DFT results

migration of Ru along a Σ3 [1-10](112) symmetric tilt grain boundary in fcc-Cu
functional: RPBE
remark: the same calculation in r2SCAN missed its lab check
migration energy of the substitutional ruthenium–copper vacancy complex along [1-10]: 0.61 eV
migration energy of the substitutional ruthenium–copper vacancy complex along [11-1]: 0.96 eV
migration energy of the Ru interstitial or interstitialcy along [11-1]: 0.85 eV